{"formula": "gaseous Co(OMe)2", "case": "name: dimethoxocobalt", "xc": "ωB97M-V//ωB97X-D3(BJ)", "Co 3d contribution to the orbital occupied by the extra electron at the optimized anion geometry [%]": 51, "Co 4s contribution to the orbital occupied by the extra electron at the optimized anion geometry [%]": 43, "RMS radius of the excess-electron orbital in the relaxed anion [Å]": 1.5}
{"formula": "gaseous CoCl2(AsH3)", "case": "name: (arsine)dichlorocobalt", "xc": "ωB97M-V//ωB97X-D3(BJ)", "Co 3d contribution to the orbital occupied by the extra electron at the optimized anion geometry [%]": 87, "Cl 3p contribution to the orbital occupied by the extra electron at the optimized anion geometry [%]": 5, "Co 4s contribution to the orbital occupied by the extra electron at the optimized anion geometry [%]": 5, "RMS radius of the excess-electron orbital in the relaxed anion [Å]": 1.1}
{"formula": "gaseous Co(SiCl3)(CO)2", "case": "name: dicarbonyl(trichlorosilyl)cobalt", "xc": "ωB97M-V//ωB97X-D3(BJ)", "Co 3d contribution to the orbital occupied by the extra electron at the optimized anion geometry [%]": 42, "C 2p contribution to the orbital occupied by the extra electron at the optimized anion geometry [%]": 25, "O 2p contribution to the orbital occupied by the extra electron at the optimized anion geometry [%]": 14, "Si 3s contribution to the orbital occupied by the extra electron at the optimized anion geometry [%]": 5, "excess-electron MO fraction outside the free atoms' occupied AO shells (optimized anion) [%]": 5, "RMS radius of the excess-electron orbital in the relaxed anion [Å]": 1.8}
{"formula": "gaseous CoH2F", "case": "name: fluorodihydridocobalt", "xc": "ωB97M-V//ωB97X-D3(BJ)", "remark": "a structure keeps a stray imaginary mode", "Co 3d contribution to the orbital occupied by the extra electron at the optimized anion geometry [%]": 94, "F 2p contribution to the orbital occupied by the extra electron at the optimized anion geometry [%]": 5, "RMS radius of the excess-electron orbital in the relaxed anion [Å]": 0.8}
{"formula": "gaseous CoCp(C2H4)2", "case": "name: (cyclopentadienyl)bis(ethylene)cobalt", "xc": "ωB97M-V//ωB97X-D3(BJ)", "remark": "spin-contaminated", "Co 3d contribution to the orbital occupied by the extra electron at the optimized anion geometry [%]": 73, "C 2p contribution to the orbital occupied by the extra electron at the optimized anion geometry [%]": 24, "RMS radius of the excess-electron orbital in the relaxed anion [Å]": 1.5}
{"formula": "gaseous CoCl2(SMe2)", "case": "name: dichloro(dimethyl sulfide)cobalt", "xc": "ωB97M-V//ωB97X-D3(BJ)", "Co 3d contribution to the orbital occupied by the extra electron at the optimized anion geometry [%]": 86, "Co 4s contribution to the orbital occupied by the extra electron at the optimized anion geometry [%]": 7, "Cl 3p contribution to the orbital occupied by the extra electron at the optimized anion geometry [%]": 4, "RMS radius of the excess-electron orbital in the relaxed anion [Å]": 1.1}
{"formula": "gaseous CoBr2", "case": "name: cobalt dibromide", "xc": "ωB97M-V//ωB97X-D3(BJ)", "Co 3d contribution to the orbital occupied by the extra electron at the optimized anion geometry [%]": 95, "Br 4p contribution to the orbital occupied by the extra electron at the optimized anion geometry [%]": 4, "RMS radius of the excess-electron orbital in the relaxed anion [Å]": 0.9}
{"formula": "gaseous Co(CO)2(NO)(PH3)", "case": "name: dicarbonyl(nitrosyl)(phosphine)cobalt", "xc": "ωB97M-V//ωB97X-D3(BJ)", "remark": "spin-contaminated", "Co 3d contribution to the orbital occupied by the extra electron at the optimized anion geometry [%]": 62, "N 2p contribution to the orbital occupied by the extra electron at the optimized anion geometry [%]": 14, "O 2p contribution to the orbital occupied by the extra electron at the optimized anion geometry [%]": 6, "RMS radius of the excess-electron orbital in the relaxed anion [Å]": 1.6}
{"formula": "gaseous Co(MeCp)(CO)2", "case": "name: dicarbonyl(methylcyclopentadienyl)cobalt", "xc": "ωB97M-V//ωB97X-D3(BJ)", "remark": "spin-contaminated", "Co 3d contribution to the orbital occupied by the extra electron at the optimized anion geometry [%]": 60, "C 2p contribution to the orbital occupied by the extra electron at the optimized anion geometry [%]": 22, "C 2s contribution to the orbital occupied by the extra electron at the optimized anion geometry [%]": 12, "excess-electron MO fraction outside the free atoms' occupied AO shells (optimized anion) [%]": 4, "RMS radius of the excess-electron orbital in the relaxed anion [Å]": 1.6}
{"formula": "gaseous CoBr3", "case": "name: cobalt tribromide", "xc": "ωB97M-V//ωB97X-D3(BJ)", "Co 3d contribution to the orbital occupied by the extra electron at the optimized anion geometry [%]": 87, "Br 4p contribution to the orbital occupied by the extra electron at the optimized anion geometry [%]": 13, "RMS radius of the excess-electron orbital in the relaxed anion [Å]": 1.2}
{"formula": "gaseous Co(SiCl3)(CO)3", "case": "name: tricarbonyl(trichlorosilyl)cobalt", "xc": "ωB97M-V//ωB97X-D3(BJ)", "Co 3d contribution to the orbital occupied by the extra electron at the optimized anion geometry [%]": 36, "C 2p contribution to the orbital occupied by the extra electron at the optimized anion geometry [%]": 21, "O 2p contribution to the orbital occupied by the extra electron at the optimized anion geometry [%]": 10, "Si 3s contribution to the orbital occupied by the extra electron at the optimized anion geometry [%]": 10, "Cl 3p contribution to the orbital occupied by the extra electron at the optimized anion geometry [%]": 6, "Si 3p contribution to the orbital occupied by the extra electron at the optimized anion geometry [%]": 6}
{"formula": "gaseous CoCl(NH2)", "case": "name: amidochlorocobalt", "xc": "ωB97M-V//ωB97X-D3(BJ)", "Co 3d contribution to the orbital occupied by the extra electron at the optimized anion geometry [%]": 62, "Co 4s contribution to the orbital occupied by the extra electron at the optimized anion geometry [%]": 34, "RMS radius of the excess-electron orbital in the relaxed anion [Å]": 1.4}
{"formula": "gaseous Co(CO)3", "case": "name: tricarbonylcobalt", "xc": "ωB97M-V//ωB97X-D3(BJ)", "Co 3d contribution to the orbital occupied by the extra electron at the optimized anion geometry [%]": 84, "Co 4s contribution to the orbital occupied by the extra electron at the optimized anion geometry [%]": 8, "RMS radius of the excess-electron orbital in the relaxed anion [Å]": 1.1}